Simulation summary

monoclinic InBiS2 (space group No. 11), (010) facet, 11.1 Å thick film by HSE -> calculated band gap 0.90 eV
orthorhombic BaPdTe (space group No. 43) by DFT-LDA -> calculated band gap 0.22 eV